DFT results

Formula, Space group, System, Functional, Result
Ba6PdTi2O11, #71, "gap: HSE06, wavelength: 589, thickness: 500", "r2SCAN with independent particles and HSE06's gap, at 589 nm", index of refraction at λ = 589 nm (if hν is below the direct bandgap) 2.20; refractive-index anisotropy Δn at 589 nm (when below the direct energy gap) 0.118
AgScHfO4, #62, -, "an independent-particle absorption spectrum (r2SCAN, shifted to HSE06's gap)", index of refraction at λ = 589 nm (if hν is below the direct bandgap) 2.14; calculated optical absorption edge minus bandgap 0.62 eV; Δn(589 nm) 0.063; refractive index at 589 nm 2.14
KTaSi2O7, P4bm, "gap: own, wavelength: 589, thickness: 500", "r2SCAN with independent particles and r2SCAN's gap, at 589 nm", index of refraction at λ = 589 nm (if hν is below the direct bandgap) 1.79; refractive-index anisotropy Δn at 589 nm (when below the direct energy gap) 0.089
Sr2ZrTi(BO3)4, #2, "gap: own, wavelength: 589, thickness: 500", "r2SCAN with independent particles and r2SCAN's gap, at 589 nm", index of refraction at λ = 589 nm (if hν is below the direct bandgap) 1.96; refractive-index anisotropy Δn at 589 nm (when below the direct energy gap) 0.123
Ti9Sn4O26, #12, "gap: HSE06, wavelength: 589, thickness: 500", "r2SCAN with independent particles and HSE06's gap, at 589 nm", index of refraction at λ = 589 nm (if hν is below the direct bandgap) 2.22; refractive-index anisotropy Δn at 589 nm (when below the direct energy gap) 0.297
CsZr2Ti3NbO13, #2, "gap: HSE06, wavelength: 589, thickness: 500", "r2SCAN with independent particles and HSE06's gap, at 589 nm", index of refraction at λ = 589 nm (if hν is below the direct bandgap) 1.90; refractive-index anisotropy Δn at 589 nm (when below the direct energy gap) 0.192
SrHgB2O5, P-1, "gap: HSE06, wavelength: 589, thickness: 500", "r2SCAN with independent particles and HSE06's gap, at 589 nm", index of refraction at λ = 589 nm (if hν is below the direct bandgap) 1.77; refractive-index anisotropy Δn at 589 nm (when below the direct energy gap) 0.207
silicon sesquioxide, #167, "gap: HSE06, wavelength: 589, thickness: 500", "r2SCAN with independent particles and HSE06's gap, at 589 nm", index of refraction at λ = 589 nm (if hν is below the direct bandgap) 1.63; refractive-index anisotropy Δn at 589 nm (when below the direct energy gap) 0.024
IrTa3O9, P6322, "gap: HSE06, wavelength: 589, thickness: 500", "r2SCAN with independent particles and HSE06's gap, at 589 nm", index of refraction at λ = 589 nm (if hν is below the direct bandgap) 2.49; refractive-index anisotropy Δn at 589 nm (when below the direct energy gap) 0.124
Cs2Sn5Si3B16N16F24, #1, "gap: HSE06, wavelength: 589, thickness: 500", "r2SCAN with independent particles and HSE06's gap, at 589 nm", index of refraction at λ = 589 nm (if hν is below the direct bandgap) 1.62; refractive-index anisotropy Δn at 589 nm (when below the direct energy gap) 0.151
Zn3ZrTi2N6, #157, "gap: HSE06, wavelength: 589, thickness: 500", "r2SCAN with independent particles and HSE06's gap, at 589 nm", index of refraction at λ = 589 nm (if hν is below the direct bandgap) 3.13; refractive-index anisotropy Δn at 589 nm (when below the direct energy gap) 0.336
BaSr6PbBe4Ti7O26, Cm, "gap: HSE06, wavelength: 589, thickness: 500", "r2SCAN with independent particles and HSE06's gap, at 589 nm", index of refraction at λ = 589 nm (if hν is below the direct bandgap) 2.25; refractive-index anisotropy Δn at 589 nm (when below the direct energy gap) 0.040